{"formula": "monoclinic Sn3HfS4Se4", "sg": "Pm, monoclinic", "xc": "PET-OMat-S+D3(BJ) (machine-learned potential)", "bulk modulus B0 [GPa]": 33}
{"formula": "rock-salt aluminium arsenide", "xc": "PET-OMat-S (machine-learned potential)", "bulk modulus B0 [GPa]": 74, "lab value": "AlAs (zincblende, F-43m): bulk modulus = 74 GPa"}